* Ge2PbSi [#156], (11-20) slab, 10.4 Å film: DFT-PBE E_surf 0.60 J m-2
* Al3As2P [#44], (010) slab, 6.0 Å film: LAK (remark: doubtful: it includes the strain energy of another functional's geometry) E_surf 0.96 J m-2
* GeO4Si [#7], (010) slab, 15.3 Å film: PBE+D3 E_surf 1.79 J m-2
* Co2Fe3Ni [#164], (11-20) slab, 8.0 Å film: SevenNet-l3i5 (machine-learned potential) E_surf 2.30 J m-2
* Mo [Im-3m], (001) surface, 6.3 Å film: DFT (LDA) (remark: doubtful: it includes the strain energy of another functional's geometry) E_surf 3.66 J m-2; vs experiment: Mo (bcc, Im-3m): mean surface energy = 2.2 J/m²
* Al3IrPt [#156], (11-20) slab, 8.4 Å film: DFT (LDA) (remark: doubtful: it includes the strain energy of another functional's geometry) E_surf 1.82 J m-2
* MoAlB MAB phase [Cmcm], (001) surface, 10.8 Å film: DFT-PBE (remark: doubtful: it includes the strain energy of another functional's geometry) E_surf 2.75 J m-2
* tistarite (titanium(III) oxide), (0001) slab, 9.3 Å film: DFT (LDA) (remark: doubtful: it includes the strain energy of another functional's geometry) E_surf 2.00 J m-2
* theta-alumina, (001) slab, 16.5 Å film: rigid-ion Morse (force field) E_surf 2.47 J m-2; vs experiment: Al2O3 (phase not stated): mean surface energy = 0.905 J/m² (polycrystal)
* AlInN4Sc2 [#166], (11-20) slab, 7.9 Å film: PET-OMat-S (machine-learned potential) E_surf 2.06 J m-2
* stishovite (silica) [#136], (001) slab, 5.4 Å film: non-SCC DFTB (tight binding) E_surf 0.40 J m-2; vs experiment: SiO2 (amorphous): mean surface energy = 0.259 J/m² (296 K, heat of solution)
* ZrO2 (zirconia) [#137], (100) slab, 10.8 Å film: DFT (r2SCAN) (remark: doubtful: it includes the strain energy of another functional's geometry) E_surf 1.30 J m-2; vs experiment: ZrO2 (tetragonal, P42/nmc): mean surface energy = 0.9 J/m² (powder, nanostructure, surface enthalpy, nanocrystalline, area from XRD crystallite size, oxide melt solution calorimetry)
* C4PbSi3 [#156], (11-20) slab, 8.1 Å film: DFT-PBEsol E_surf 1.24 J m-2
* zincblende gallium bismuthide [#216], (110) slab, 9.0 Å film: vdW-DF-cx E_surf 0.47 J m-2
* ZnO (zinc oxide) [#216], (110) slab, 11.5 Å film: DFT-PBE E_surf 0.88 J m-2
* TaGe2 [P6222], (0001) surface, 6.8 Å film: CHGNet 0.3.0 (machine-learned potential) E_surf 0.77 J m-2